LuCuThS4 (space group P4122), (110) surface, another cut; r2SCAN; surface energy 0.56 J/m²
InSbS₄ (space group P2/m); r²SCAN+rVV10; density 4.39 g/cm³; energy above competing phases 68 meV/atom; cohesive energy 3.33 eV/atom